Relaxed structures from a DFT study of Ga on Mg's site next to a vacancy of Mg in MgO (Fm-3m)

They can include metastable forms, forms that only their symmetry keeps from distorting, and reference structures, such as a clean host or a free molecule. Many lattices were held, and may come from another functional. Learned potentials proposed many of the starting structures, and made any amorphous part.

A supercell with the defect (1 Ga, 78 Mg and 80 O atoms, charge +1, net moment 2 μB), relaxed in HSE06:
159
Lattice="4.2038 8.4076 -8.4076 8.4076 8.4076 4.2038 8.4076 -8.4076 4.2038" pbc="T T T"
Mg 4.221 6.304 -6.311
O 6.322 6.321 -6.314
Mg 6.35 8.392 -6.265
O 8.408 12.56 -6.291
O 8.409 8.496 -6.195
O 8.409 10.526 -4.263
O 8.397 2.097 -4.193
Mg 10.486 2.112 -4.202
Mg 4.209 4.197 -4.2
O 6.304 4.205 -4.203
Mg 8.402 4.208 -4.209
O 10.514 4.195 -4.201
O 4.213 6.309 -4.211
Mg 6.316 6.3 -4.201
O 8.409 6.307 -4.205
Mg 10.5 6.3 -4.201
O 6.304 8.413 -4.193
Mg 8.408 8.398 -4.162
O 10.512 8.413 -4.192
Mg 12.604 8.406 -4.2
Mg 10.512 10.515 -4.188
O 10.511 12.616 -4.207
O 8.382 0 -2.07
Mg 10.506 -0.001 -2.103
O 12.646 0.008 -2.135
Mg 4.202 2.048 -2.068
O 2.116 2.098 -2.084
O 6.287 2.096 -2.083
Mg 8.388 2.1 -2.099
O 10.506 2.09 -2.1
Mg 12.607 2.101 -2.106
O 14.788 2.096 -2.11
O 4.202 4.207 -2.097
Mg 6.299 4.208 -2.105
O 8.403 4.196 -2.096
Mg 10.506 4.201 -2.102
O 12.619 4.186 -2.108
Mg 14.708 4.222 -2.098
O 6.309 6.308 -2.098
Mg 8.41 6.3 -2.097
O 10.507 6.298 -2.104
Mg 12.607 6.303 -2.105
O 14.718 6.302 -2.106
Mg 16.809 6.327 -2.097
Mg 6.308 8.406 -2.093
O 8.408 8.417 -2.101
Mg 10.511 8.406 -2.1
O 12.61 8.408 -2.111
Mg 14.709 8.411 -2.107
Mg 8.41 10.516 -2.078
O 10.5 10.517 -2.109
Mg 12.611 10.515 -2.104
O 14.708 10.507 -2.108
Mg 16.808 10.507 -2.098
Mg 10.512 12.617 -2.099
O 12.613 12.62 -2.11
Mg 14.722 12.606 -2.101
O 16.816 12.594 -2.091
O 10.505 -4.197 0.001
Mg 6.246 -2.146 -0.001
O 8.389 -2.075 0.002
Mg 10.529 -2.114 -0.002
O 2.105 0.005 0.003
O 6.302 0.005 0.007
Mg 8.534 -0.005 -0.001
O 10.543 0.001 -0.007
Mg 12.63 -0.003 0.004
Mg 2.143 2.147 -0.015
Mg 6.264 2.147 -0.013
O 8.377 2.071 0.009
Mg 10.529 2.112 -0.002
O 12.627 2.096 -0.017
Mg 14.713 2.107 0.017
Mg 4.204 4.25 -0.008
O 6.312 4.22 0.008
Mg 8.406 4.211 0.001
O 10.503 4.193 -0.001
Mg 12.614 4.213 0.008
O 14.716 4.2 -0.004
Mg 16.81 4.212 0.009
Mg 6.315 6.313 0.002
O 8.413 6.31 0.008
Mg 10.52 6.302 0
O 12.61 6.293 -0.016
Mg 14.697 6.305 0.002
O 16.808 6.304 0
Mg 18.9 6.296 0.005
Mg 8.417 8.408 0.003
O 10.5 8.409 -0.016
Mg 12.61 8.406 -0.031
O 14.719 8.408 -0.016
Mg 16.794 8.41 0.001
O 18.884 8.407 0.008
Mg 20.892 8.403 -0.006
Mg 10.521 10.513 0
O 12.608 10.522 -0.015
Mg 14.699 10.513 -0.003
O 4.204 2.218 0.09
Mg 4.205 -2.073 2.046
Ga 4.204 2.048 2.048
O 12.609 8.413 1.992
Mg 6.297 -4.211 2.105
O 8.408 -4.204 2.106
Mg 10.515 -4.197 2.099
O 6.292 -2.088 2.096
Mg 8.396 -2.102 2.098
O 10.507 -2.092 2.095
Mg 12.618 -2.099 2.099
Mg 6.265 -0.015 2.145
O 8.377 0.008 2.07
Mg 10.528 -0.001 2.111
O 12.617 0 2.104
O 6.233 2.098 2.095
Mg 8.417 2.1 2.099
O 10.508 2.091 2.091
Mg 12.618 2.1 2.101
O 14.727 2.099 2.1
Mg 6.31 4.224 2.106
O 8.4 4.195 2.101
Mg 10.521 4.201 2.1
O 12.612 4.184 2.092
Mg 14.702 4.204 2.104
O 16.814 4.204 2.102
O 6.301 6.309 2.112
Mg 8.423 6.309 2.106
O 10.512 6.309 2.11
O 14.708 6.312 2.111
Mg 16.796 6.308 2.109
O 18.917 6.317 2.102
O 8.428 8.408 2.134
Mg 10.568 8.404 2.06
Mg 14.65 8.404 2.063
Mg 12.61 6.358 2.157
O 8.438 -6.337 4.214
Mg 8.408 -4.197 4.2
O 10.502 -4.188 4.207
O 8.4 -2.098 4.197
Mg 10.501 -2.095 4.2
O 12.612 -2.096 4.213
O 10.5 0 4.195
Mg 12.612 0.003 4.205
O 14.722 0 4.212
O 8.393 2.098 4.186
Mg 10.506 2.097 4.202
O 12.614 2.09 4.203
Mg 14.72 2.097 4.211
O 16.825 2.099 4.215
Mg 8.413 4.203 4.203
O 10.496 4.183 4.2
Mg 12.612 4.169 4.203
O 14.727 4.183 4.208
Mg 16.812 4.201 4.209
O 12.612 6.19 4.21
O 8.426 6.333 4.204
Mg 10.569 6.261 4.2
O 12.608 0.002 6.304
Mg 14.698 0.003 6.297
O 14.719 2.092 6.318
Mg 16.827 2.099 6.31
